First-principles data

| Crystal | Space group | Functional | Result |
|---|---|---|---|
| tetragonal VRhAl2 | No. 123 | r2SCAN | avg. Bader charge (V) 0.13 e; avg. Bader charge (Rh) -2.49 e; avg. Bader charge (Al) 1.18 e |
| tetragonal Hf2FePd | No. 123 | r2SCAN | avg. Bader charge (Hf) 1.36 e; avg. Bader charge (Fe) -1.26 e; avg. Bader charge (Pd) -1.47 e |
| orthorhombic PuFe2GeC | No. 63 | r2SCAN | avg. Bader charge (Pu) 1.60 e; avg. Bader charge (Fe) 0.28 e; avg. Bader charge (Ge) -0.71 e; avg. Bader charge (C) -1.45 e |
| tetragonal V4Mn5Si | No. 123 | r2SCAN | avg. Bader charge (V) 0.61 e; avg. Bader charge (Mn) -0.39 e; avg. Bader charge (Si) -0.48 e |
| rhombohedral Ac2PbAt2 | No. 166 | r²SCAN+rVV10 | avg. Bader charge (Ac) 1.75 e; avg. Bader charge (Pb) -2.06 e; avg. Bader charge (At) -0.72 e |
| orthorhombic ordered Mg1.5Zn0.5Ga | No. 72 | r2SCAN | avg. Bader charge (Mg) 1.50 e; avg. Bader charge (Zn) -0.41 e; avg. Bader charge (Ga) -2.04 e |
| La2Co3ZnGe4 | P-4m2 | r2SCAN | avg. Bader charge (La) 1.51 e; avg. Bader charge (Co) -0.31 e; avg. Bader charge (Zn) 0.03 e; avg. Bader charge (Ge) -0.53 e |
| monoclinic Ta2BeP | No. 11 | r2SCAN | avg. Bader charge (Ta) 0.83 e; avg. Bader charge (Be) 0.67 e; avg. Bader charge (P) -2.33 e |